| Compound | Case | Theory | Remark | Activation energy (E_a) relative to the adsorbed reactant state [eV] |
|---|---|---|---|---|
| dissociation of adsorbed SiH3N(CH3)2 into SiH2N(CH3)2* and H* on Si-terminated MoSi2(112) (tetragonal phase) bearing 4.0 N(CH3)2 per nm² | 1.24 nm² of surface per periodic cell | RPBE//rev-vdW-DF2 | the surface itself rearranges; the reactant is unbound in this method, so this means little | 2.27 |